Calculated properties

[r2SCAN] InZrTe in P4/nmm: average interband dielectric loss factor ε″ over the 800–2500 nm band = 16